Simulation summary

We ran HSE06//r2SCAN+rVV10 on a single Pd adatom on Si(111), with one H on each top Si atom (remark: the same calculation in r2SCAN+rVV10 missed its lab check on barriers; the adatom is metastable, as it's lower once it enters or rearranges the surface; it lies within the top layers, so is no ordinary adatom; the saddle lies beneath the surface) and found that its ΔE_hop, easy direction is 0.229 eV. We ran r2SCAN+rVV10//rev-vdW-DF2 on RhH(CO)₄* dissociation into RhH(CO)₃* and CO* on Rh(111) with 6.0 preadsorbed NH per nm² (simulation cell of 1.01 nm² in the surface plane) (remark: the same calculation in rev-vdW-DF2 missed its lab check on clean surfaces' barriers; no saddle, as the path falls straight to the products; the slab's lower magnetic state isn't used) and found that its apparent activation energy along the proposed path, relative to the reactant in the gas phase is -3.43 eV. When a C atom (bonded to 2 F, and to O and Hf of the surface) of intact adsorbed CF2 on hydroxylated monoclinic HfO₂(1̄11) surface (2.3 terminal OH/nm², 2.3 bridging OH/nm²) (adsorbed at a surface density of 0.76 × 10¹⁴ per cm²) is calculated with r2SCAN ΔSCF on r2SCAN+rVV10 geometries (remark: its lab check passed, but had no case like this; at best metastable, as a reacted form is lower; a bond of the surface opens), the C 1s core ionization energy (relative to the vacuum level of the surface with no adsorbate, calibrated using one experimental peak) is 293.76 eV. When the Ti–B complex (TiMg–BMg) in MgO (charge -1, spin 1, about Cs symmetry, nucleus: O with 4 Mg at 1.89 to 2.09 Å and 1 Ti at 2.08 Å, 2.08 Å from the atom with the most spin) is calculated with HSE06, the net p-electron spin within the atom's projector augmented-wave sphere is -0.016 electrons. When an In atom (bonded to 6 O; 3.07 Å from the defect) at an O vacancy holding one H (charge -1; as H on metal; the missing O was bonded to 2 In and 2 Zn; nearest metals Zn at 1.9 Å, In at 1.9 Å, Zn at 2.4 Å, In at 2.6 Å and Zn at 3.0 Å) in In-Zn-O in the amorphous phase (In:Zn at. ratio 1:2) is calculated with HSE06 on r2SCAN geometries (remark: such values missed their lab check, which had only other elements; a learned potential made the glass; it may ionize in a larger cell; metals trap two of the electrons, and in HSE06 such forms are almost never as stable as charge +1), the ¹¹⁵In quadrupole coupling C_Q (eQV_zz/h) is 144 MHz. When perovskite BaZrO₃ with 1 W substituting for Zr and 1 Ba vacancy per 8 formula units (lowest-energy config. found, stress = 0, SG R3m, pseudocubic a ≤ b ≤ c) is calculated with r2SCAN+rVV10 (remark: not checked against measurements; includes local shifts around the defects), the mean polar displacement Δ_Zr along a is 0.034 Å, the mean Zr polar displacement ⟨u_b⟩ is 0.034 Å, the mean polar displacement Δ_Zr along c is 0.034 Å and the ionic polarisation using formal charges is 8.2 μC cm⁻². When an O atom (neighbours Ga at 1.82 Å (which has 4 O), In at 2.04 Å (5 O), In at 2.19 Å (6 O)) in In-Ga-O in the amorphous phase (In:Ga at. ratio 2:1) (sample 4, generated by quenching, no defect introduced, smeared by 1 eV, energy axis anchored to the peak position measured for ZnO) is calculated with r2SCAN with a full core hole (remark: such values missed their lab check; a learned potential made the glass), the rising-edge energy at 0.25 Mb in the O K-edge absorption spectrum is 531.83 eV, the O K-edge XAS centroid (528–548 eV) is 538.50 eV, the O K-edge XANES peak energy (peak 1 of 4) is 533.7 eV, the energy of the 2nd of 4 peaks in the O K-edge XANES is 537.6 eV, the O K-edge XAS peak energy E_peak (3rd of 4) is 539.8 eV and the oxygen K-edge absorption peak energy (4th of 4 peaks) is 544.8 eV. We ran RPBE//rev-vdW-DF2 on the reaction Si2H6* + F* → SiH3SiH2* + HF* on Si-terminated MnP-type RhSi(011) (axes b < a < c) precovered with 10.1 F per nm² (simulation cell of 1.58 nm² in the surface plane) (remark: the surface itself rearranges; an adsorbed state may be short-lived; the layer has a lower arrangement that the search missed; the barrier may be too high, as the path starts above the reactants' lowest state; the layer rearranges into a lower form than its reference; may include a further rebuilding of the surface; a lower path, on which other bonds change too, may exist) and found that its transition-state energy relative to the separately adsorbed reactants is 3.00 eV. When the reaction Al(DME)* + 3 F* → Al vacancy + AlF3(DME)(g) (DME = 1,2-dimethoxyethane) at a top Al atom (originally bonded to 5 F) on five-coordinate site of α-AlF₃(011̄2) (lateral cell area of 1.92 nm²) is calculated with ωB97M-V//r2SCAN+rVV10 (remark: not checked against measurements), the etch product desorption energy is 6.50 eV. When a Si atom (bonded to 3 O at 1.63 to 1.66 Å and 1 Si at 2.56 Å; 1.4 Å from the defect's centre; 3.2 Å into the amorphous SiO2 from the interface) at an O vacancy (charge 0; 2.2 Å into the amorphous SiO2 from the interface) in a stack of SiO₂ on the (001) surface of Si₀.₇₅Ge₀.₂₅ constrained in plane to the silicon lattice is calculated with PBEsol ΔSCF on HSE06 geometries (remark: atoms' shifts narrowly missed their lab check; one small model of the interface; the alloy is an ordered stand-in; the frozen core made Si's shifts 12% too large in test molecules; includes this model's interface dipole), the Si 2p CLS vs. the mean BE in the defect-free Si₀.₇₅Ge₀.₂₅ interior is 3.40 eV, the initial-state part of ΔE_B(Si 2p) w.r.t. the mean E_B of interior sites in Si₀.₇₅Ge₀.₂₅ with the defect absent is 1.82 eV and the ΔE_B(Si 2p), final-state component, referred to the average line inside the Si₀.₇₅Ge₀.₂₅ in the defect-free structure is 1.58 eV. When an extra N atom in amorphous Ta75Si25 (in one cell, at the most stable site, with nearby atoms Ta 2.12, Ta 2.13, Ta 2.16, Ta 2.17, Ta 2.25, Ta 2.38 Å away, without zero-point energy) is calculated with PBEsol on rescaled r2SCAN geometries (remark: not checked against measurements; the glass itself settled at a site, which makes this unsure; a most stable site has a host atom moved to another place, and a lower one may have been missed; a learned potential made the glass), the solution energy E_s per dissolved atom at the energetically preferred site, from N₂ gas is -3.36 eV. We ran RPBE + dilute-defect thermodynamics on one excess Al atom in CuAl₂ in I4/mcm (having replaced one Cu by kick-out, that Cu pushed off its site) (remark: not checked against measurements) and found that its E_f,eff (low T, stoichiometric composition) is 1.30 eV.